Simulation summary

TaFePd14 (space group P4/mmm) | r2SCAN | density of states within about 0.4 eV of the Fermi level: 0.890 states/eV per atom | spin polarisation near the Fermi level: -13.91 % | largest spin moment on one atom: 3.508 μB
TiSn3S6Te2 (space group P3m1) | LDA | density of states within about 0.4 eV of the Fermi level: 0.281 states/eV per atom
TaNb2N3 (space group P-3m1), P substituting for N (site 4 of 4), 1 in 24 | HSEsol | density of states within about 0.4 eV of the Fermi level: 0.154 states/eV per atom
RhPtNi2Ge2 (space group P4mm), neutral Rh-on-Ni antisite, 24-atom cell | SCAN+rVV10 | density of states within about 0.4 eV of the Fermi level: 0.529 states/eV per atom
La3HfBi5 (space group P63/mcm) | HSE06 | density of states within about 0.4 eV of the Fermi level: 0.284 states/eV per atom
Ta8VMo3 (space group I4mm) | optB88-vdW | density of states within about 0.4 eV of the Fermi level: 1.103 states/eV per atom
Sc2ZrAlC (space group P4/mmm) | MS1 | density of states within about 0.4 eV of the Fermi level: 0.383 states/eV per atom
TiZnGa (space group P-6m2), neutral gallium-on-titanium antisite (Ga_{Ti}), 36-atom cell | r2SCAN | density of states within about 0.4 eV of the Fermi level: 0.434 states/eV per atom
Sr2ScAu4Ga3 (space group P-4m2), neutral gold-on-gallium antisite (Au_{Ga}) (5-fold site), 30-atom cell | PBEsol | density of states within about 0.4 eV of the Fermi level: 0.543 states/eV per atom
Co2Pt3Ni (space group P1) | PBEsol | density of states within about 0.4 eV of the Fermi level: 1.143 states/eV per atom | spin polarisation near the Fermi level: -55.38 % | largest spin moment on one atom: 1.948 μB
La4NiGa3 (space group Pmm2) | AM05 | density of states within about 0.4 eV of the Fermi level: 1.033 states/eV per atom
Co5Ge3 (space group P63/mcm) | LDA | density of states within about 0.4 eV of the Fermi level: 1.158 states/eV per atom | spin polarisation near the Fermi level: -39.60 % | largest spin moment on one atom: 0.572 μB
Ta4WCr (space group P4/mmm), neutral tantalum vacancy defect (Vac_{Ta}) (next to 1 Cr, 9 Ta and 4 W), 24-atom cell | HSEsol | density of states within about 0.4 eV of the Fermi level: 0.753 states/eV per atom | spin polarisation near the Fermi level: -14.76 % | net spin moment of the cell: 3.653 μB | largest spin moment on one atom: 2.644 μB
Cu2SnTe3 (space group Cm) | r2SCAN | density of states within about 0.4 eV of the Fermi level: 0.172 states/eV per atom
ZrIn3 (space group I4/mmm), neutral Zr vacancy, 36-atom cell | HSE06 | density of states within about 0.4 eV of the Fermi level: 0.324 states/eV per atom
Pt2In3 (space group P-3m1) | mBEEF | density of states within about 0.4 eV of the Fermi level: 0.232 states/eV per atom
Pt2Ni3Sn4 (space group P3m1), neutral Sn-on-Pt antisite (8-fold site), 36-atom cell | r2SCAN | density of states within about 0.4 eV of the Fermi level: 0.436 states/eV per atom
Ba2Au3Sn4Ge (space group P-4m2), neutral barium vacancy defect (Vac_{Ba}), 30-atom cell | HSE06 | density of states within about 0.4 eV of the Fermi level: 0.364 states/eV per atom
Mn3Fe8Si5 (space group Pm-3m), neutral Si vacancy (site 3 of 3), 32-atom cell | PBEsol | density of states within about 0.4 eV of the Fermi level: 0.687 states/eV per atom | spin polarisation near the Fermi level: 68.51 % | net spin moment of the cell: 14.01 μB | largest spin moment on one atom: 2.304 μB
ordered Hf0.5Zr0.5Cr2 (space group F-43m) | rMS-RPBEl | density of states within about 0.4 eV of the Fermi level: 0.792 states/eV per atom
HfZrCu2Sn4 (space group P4mm), Sc substituting for Zr, 1 in 4 | r2SCAN | density of states within about 0.4 eV of the Fermi level: 0.403 states/eV per atom
TiWCN (space group P3), neutral tungsten vacancy defect (Vac_{W}) (next to 3 C and 3 N), 36-atom cell | rMS-RPBEl (remark: doubtful: the cells may differ in a second way, such as a distortion that only some of them made, so their differences needn't come from the stated change) | density of states within about 0.4 eV of the Fermi level: 0.385 states/eV per atom
Sr3Pt4Zn4 (space group C2/m) | r2SCAN | density of states within about 0.4 eV of the Fermi level: 0.326 states/eV per atom
Ge2BiInTe5 (space group P3m1), neutral tellurium vacancy defect (Vac_{Te}) (site 4 of 5), 36-atom cell | LDA | density of states within about 0.4 eV of the Fermi level: 0.330 states/eV per atom
TiMo3S6Se2 (space group Pm), neutral molybdenum vacancy defect (Vac_{Mo}) (site 3 of 3), 24-atom cell | HSE06+D3(BJ) (remark: doubtful: the cell, or its vacuum, may be too small for this result) | density of states within about 0.4 eV of the Fermi level: 0.293 states/eV per atom
YIn3N4 (space group Pm-3m), neutral indium vacancy defect (Vac_{In}), 32-atom cell | LDA | density of states within about 0.4 eV of the Fermi level: 0.550 states/eV per atom
Sn3Ge3Si8 (space group P1), neutral silicon vacancy defect (Vac_{Si}) (site 1 of 8), 42-atom cell | SG4 | density of states within about 0.4 eV of the Fermi level: 0.163 states/eV per atom
Ti2NbZn (space group I4/mmm), neutral titanium vacancy defect (Vac_{Ti}), 36-atom cell | HSE06 | density of states within about 0.4 eV of the Fermi level: 0.687 states/eV per atom
SrCoO2Br (space group Cmcm) | r2SCAN | density of states within about 0.4 eV of the Fermi level: 0.111 states/eV per atom | spin polarisation near the Fermi level: -99.99 % | largest spin moment on one atom: 1.706 μB
L12 TiIr3 (space group Pm-3m), In substituting for Ti, 1 in 8 | AM05 | density of states within about 0.4 eV of the Fermi level: 0.776 states/eV per atom
L12 TaRh3 (space group Pm-3m), aluminum dopant on a rhodium site (Al_{Rh}), 3.7% Al | r2SCAN | density of states within about 0.4 eV of the Fermi level: 0.517 states/eV per atom
Ag3In4Sn (space group P3m1), neutral tin-on-silver antisite (Sn_{Ag}) (site 1 of 3), 32-atom cell | SOGGA11 | density of states within about 0.4 eV of the Fermi level: 0.411 states/eV per atom